Computed values

Q: What does r²SCAN give for the recoil ejection of F from the surface of clean Si(100)-p(2×2) buckled-dimer surface after addition of 1.7 HF per nm² (outermost F atom with 1 F-Si bond to the surface, recoil along the outward surface normal, 1.18 nm² cell, 0 K) (remark: Bader's method divides the host's own bonds unreliably)?
A: The mean Bader charge on the bonded Si neighbors before the kick is 0.82 e.